When the orthorhombic GeSiO₄(110) surface (C222₁, No. 20) (10.2 Å film) is calculated with PBE, the valence band maximum below the vacuum level is 8.36 eV.

When the orthorhombic Cd₂Zn₃Se₄Te(100) surface (Imm2, No. 44) (4.2 Å film) is calculated with PBE, the valence band maximum below the vacuum level is 5.57 eV.

When the B3 aluminum monophosphide(110) surface (3.9 Å film) is calculated with LDA, the valence band maximum below the vacuum level is 6.05 eV.

When the orthorhombic GaAl₂N₃(010) surface (Imm2, No. 44) (4.7 Å film) is calculated with PBE+D3(BJ), the valence band maximum below the vacuum level is 5.37 eV.

When the rhombohedral CdScInO₄(112̄0) surface (R3m, No. 160) (8.7 Å film) is calculated with LDA, the valence band maximum below the vacuum level is 5.85 eV.

When the (311) surface of α-Sn (Fd-3m) (11.8 Å film, hydrogen-capped) is calculated with PW91, the valence band maximum below the vacuum level is 4.74 eV.

When the trigonal GaAlAsSb(112̄0) surface (P3m1, No. 156) (8.4 Å film) is calculated with PBE, the valence band maximum below the vacuum level is 5.05 eV.

When the V(Te) (q = 0) defect in a sheet of SnPtTeSSe₂ (36-atom cell) is calculated with HSE06 (remark: doubtful), the valence band maximum below the vacuum level is 5.46 eV.

When a film, in (112̄0) orientation, of aluminium nitride (about 8 Å thick, with In for the outermost Al) is calculated with PBE0@PBE, the valence band maximum below the vacuum level is 6.01 eV.

When the As(P) defect (site 3 of 3) in a sheet of silicon monophosphide (1 in 18) is calculated with PBE0@PBE (remark: doubtful), the valence band maximum below the vacuum level is 6.46 eV.

When the (010) surface of Al2PSb (Cm) (8.3 Å film) is calculated with PBE, the valence band maximum below the vacuum level is 5.23 eV.

When a freestanding sheet of monoclinic In₃Se₂S (Cm, No. 8) (1 layer) is calculated with rev-vdW-DF2 (remark: doubtful), the valence band maximum below the vacuum level is 6.34 eV.

When the (010) surface of In2Ga2AlP5 (Imm2) (7.9 Å film) is calculated with LDA, the valence band maximum below the vacuum level is 5.45 eV.

When the rhombohedral Cd₂AsCl(112̄0) surface (R3m, No. 160) (4.4 Å film) is calculated with PBE+D3(BJ), the valence band maximum below the vacuum level is 5.54 eV.

When the elemental silicon(001) surface (6.8 Å film, hydrogen-capped) is calculated with r2SCAN, the valence band maximum below the vacuum level is 5.46 eV.

When the rhombohedral Mg₂CdZnO₄(112̄0) surface (R3m, No. 160) (4.7 Å film) is calculated with PBE+D3(BJ), the valence band maximum below the vacuum level is 5.02 eV.

We ran PBE0@PBE on the (001) surface of zabuyelite (dilithium carbonate) (11.2 Å film) and found that its valence band maximum below the vacuum level is 7.97 eV.

We ran PBEsol+D3 on a sheet of CdCl2 (R-3m) (2 layers) and found that its valence band maximum below the vacuum level is 7.92 eV.

When a freestanding sheet of rhombohedral InGaS₂ (R3m, No. 160) (1 layer) is calculated with HSE06@PBE (remark: doubtful), the valence band maximum below the vacuum level is 6.78 eV.

When the rhombohedral Pb₂SeTe(112̄0) surface (R3̄m, No. 166) (4.5 Å film) is calculated with r2SCAN, the valence band maximum below the vacuum level is 4.99 eV.

Experiment gives HgTe (F-43m) an ionisation energy of 5.5 eV (photoelectric threshold). When the wurtzite mercury(II) telluride(101̄0) surface (12.0 Å film) is calculated with PBEsol+D3, the valence band maximum below the vacuum level is 4.97 eV.

We ran r2SCAN on the orthorhombic SiGe(100) surface (Pmma, No. 51) (9.9 Å film, hydrogen-capped) and found that its valence band maximum below the vacuum level is 4.71 eV.

We ran PBE on the (100) surface of BiSi2NbO8 (I-4m2) (3.4 Å film) and found that its valence band maximum below the vacuum level is 6.53 eV.

When the orthorhombic Sn₂SSe(100) surface (Pmn2₁, No. 31) (4.1 Å film) is calculated with r2SCAN, the valence band maximum below the vacuum level is 5.03 eV.